Simulation summary

Task: estimate the rev-vdW-DF2 result for a substitutional Sb impurity in trigonal elemental selenium in P3₁21 (1 out of 27) (remark: doubtful).
Answer: ΔE_sub -0.02 eV

Q: What does SevenNet-l3i5 (machine-learned potential) give for Ga replacing In in InAl₂As₃ in Pmn2₁ (1 out of 4)?
A: The ΔE_sub is -0.32 eV.

Task: estimate the PBEsol result for In substituting for Sn in SnSi3CGe3 in R3m (1 in 4).
Answer: ΔE_sub 0.04 eV

Q: What does r2SCAN+rVV10 give for Pb substituting for Bi in Bi2O2Te in I4/mmm (1 in 10) (remark: doubtful: it includes the strain energy of another functional's geometry)?
A: The ΔE_sub is -0.09 eV.

Task: estimate the MACE-MPA-0 (machine-learned potential) result for Sb replacing P in skutterudite YRu₄P₁₂ (1 out of 24).
Answer: ΔE_sub 1.44 eV

Task: estimate the PBEsol result for Cd replacing Ga in BaGaBO₃F₂ in P6₃/m (1 out of 6).
Answer: ΔE_sub 4.56 eV

Q: What does HSE06 give for N replacing O in Ca₄OCl₆ in P6₃mc (1 out of 4) (remark: doubtful: it includes the strain energy of another functional's geometry)?
A: The ΔE_sub is 6.03 eV.

Task: estimate the SOGGA11 result for Zr substituting for Ti in HfTiN2O in I4mm (1 in 5).
Answer: ΔE_sub -0.89 eV

Q: What does r2SCAN+D3(BJ)-ATM give for Y substituting for Ba in BaTiO3 in P21/m (1 in 6)?
A: The ΔE_sub is 0.22 eV.

Task: estimate the r2SCAN result for Co replacing Al (4-fold site) in Mg₂InAl₃O₈ in C2/m (1 out of 6).
Answer: ΔE_sub 5.63 eV

Task: estimate the optB88-vdW result for Y substituting for Ir in IrGe4 in P3121 (1 in 6) (remark: doubtful: it includes the strain energy of another functional's geometry).
Answer: ΔE_sub 1.22 eV

Task: estimate the HSE06 result for Sn replacing Si (site 3 of 5) in 15R-carborundum (1 out of 20).
Answer: ΔE_sub 3.29 eV

Q: What does PET-OMat-S (machine-learned potential) give for Al replacing In (11-fold site) in ScAuIn₅ in P4/mmm (1 out of 20)?
A: The ΔE_sub is 0.05 eV.

Task: estimate the r2SCAN result for Cu replacing Ag in AgGa₆Sn in P4/mmm (1 out of 4).
Answer: ΔE_sub 0.10 eV

Task: estimate the r2SCAN result for Ba replacing La in Sr₂La₂O₅ in Cmce (1 out of 8).
Answer: ΔE_sub 4.34 eV

Task: estimate the HSE06 result for vanadium replacing Ta (site 3 of 4) in Ta₄NbN₅ in Cm (1 out of 12) (remark: doubtful: it includes the strain energy of another functional's geometry).
Answer: ΔE_sub 0.22 eV